amorphous SiO2 with 4.1 OH per nm², reaction OH* + aniline → NHPh* + H2O, 1.45 nm² cell, gas at 10 Pa
functional: transition-state theory on r²SCAN+rVV10
remark: this method missed its lab check on sticking probabilities; one patch of a glass that a learned potential made; the slab has a lower form
Arrhenius parameter Ea for the rate constant from the adsorbed state at 250 °C: 1.68 eV
log10 of the prefactor of the reaction from the adsorbed state in s⁻¹ at 250 °C: 11.9
log10[k(250 °C)/s⁻¹] for the adsorbed precursor state reacting: -4.3
log10(k_rev/s⁻¹) at 250 °C: 10.7
log10 of the reactive uptake coefficient at 250 °C: -11.7

NH2/NH-terminated amorphous Si3N4 (4.3 NH2/nm², 4.3 NH/nm²), reaction iPrOH → OiPr* + H* (by O-H scission, opening one of the surface's Si-N bonds; iPrOH = isopropanol), surface cell area 1.16 nm², p = 10 Pa
functional: transition-state theory on r²SCAN+rVV10
remark: this method missed its lab check on sticking probabilities; its edge-sharing tetrahedra may be unusually reactive; one patch of a glass that a learned potential made; the slab has a lower form
Arrhenius parameter Ea for the rate constant from the adsorbed state at 250 °C: 1.28 eV
log10 of the prefactor of the reaction from the adsorbed state in s⁻¹ at 250 °C: 11.7
log10[k(250 °C)/s⁻¹] for the adsorbed precursor state reacting: -0.6
log10(k_rev/s⁻¹) at 250 °C: -2.3
log10(r_fwd / s⁻¹) per site at 250 °C, reverse reaction neglected: -5.3